the Si–Ge bond-breaking step for Si(OSiH3)(GeH3)2-GeH3 + HF2⁻ in aqueous solution (cluster model of the SiGe underlying the native oxide) (3 further explicit waters, etchant at 1 mol/L, associative path) was studied in ωB97M-V/C-PCM//B3LYP-D4 (remark: this method missed its lab check; no saddle was found, so a constrained structure stands in for it), where its G(TS2) − G(separated reactants) for the Si–Ge bond-breaking step at 25 °C equals 63.2 kJ/mol.

An O atom (bonded to 2 Si at 1.64 to 1.70 Å with an angle of 128°; 3.2 Å from the defect's centre; 1.4 Å into the amorphous SiO2 from the Si/SiO2 interface at the channel's upper face) at a Si dangling bond (backed by three Si) (charge -1; 0.4 Å into the Si from the Si/SiO2 interface at the channel's upper face) in a stack of Si(001) channel with La-doped HfO2/SiO2 as gate dielectric was studied in PBEsol ΔSCF on HSE06 geometries (remark: atoms' shifts narrowly missed their lab check; one small model of the interface), where its O 1s core-level shift relative to the same atom in the defect-free structure equals -0.39 eV, its O 1s chemical shift due to initial-state effects, relative to the same atom in the defect-free system equals -0.37 eV and its O 1s ΔBE, final-state part (with defect minus without, same atom) equals -0.02 eV.

an isolated pair of neutral Sn and Xe atoms (lowest electronic state found, head-on collision, by centre-of-mass energy) was studied in scalar-relativistic Hartree-Fock (remark: not checked against measurements), where its turning-point distance for a collision energy of 1 eV equals 2.713 Å, its turning-point distance for a collision energy of 3 eV equals 2.366 Å, its turning-point distance for a collision energy of 10 eV equals 1.992 Å, its turning-point distance for a collision energy of 30 eV equals 1.654 Å, its turning-point distance for a collision energy of 100 eV equals 1.298 Å and its turning-point distance for a collision energy of 300 eV equals 1.019 Å.

the aqueous oxidation of the Si-H bond of Si(SiH3)(CH3)(OH)-H (a cluster model of silicon with carbon) by peracetic acid (3 further explicit waters, etchant at 1 mol/L, multistep oxidation) was studied in B3LYP-D4/C-PCM (remark: this method missed its lab check; a lower path may exist), where its Gibbs energy change at 25 °C on going from the structure at the foot of the ωB97M-V barrier to the one at its top equals 102.5 kJ/mol.